First-principles data

Q: What does GGA-PBEsol give for lithium ytterbium oxide (space group #141)?
A: The Hubbard-I promotion energy of an f electron into empty conduction states is 7.1 eV.

Q: What does GGA-PBEsol give for europium(II) carbonate (space group #160)?
A: The Hubbard-I promotion energy of an f electron into empty conduction states is 2.7 eV.